First-principles data

At the HSE06 ΔSCF on r²SCAN+rVV10 geometries level, a C atom (bonded to 3 H and C) of intact adsorbed EtSH on fluorinated (1̄11) surface of monoclinic HfO₂ with 18.3 F atoms per nm² (at a coverage of 0.76/nm²) (remark: its lab check passed, but had no case like this; the surface is metastable, as it has a lower form; a bond of the surface opens) shows a core-level C 1s binding energy (from the vacuum level of the adsorbate-free surface, calibrated to one measured line) of 291.07 eV.
According to r²SCAN ΔSCF on r²SCAN+rVV10 geometries, a C atom (in C5H2F6O2; bonded to 3 F and C; one of 2 alike) of reacted hexafluoroacetylacetone (enol) (turned into C6H5F6O2 (with CH3 from the slab, on Si)) on amorphous SiO₂ with 4.1 Si-CH₃ groups/nm² (at a coverage of 0.69/nm²) (remark: its lab check passed, but had no case like this; one small patch, and a learned potential made the glass; other products may be lower) has a core-level C 1s binding energy (from the vacuum level of the adsorbate-free surface, calibrated to one measured line) of 297.40 eV.